## Ba4InSn [C2/c]
r2SCAN results
mean Ba Bader volume: 40.6 Å3
mean In Bader volume: 60.8 Å3
mean Sn Bader volume: 75.0 Å3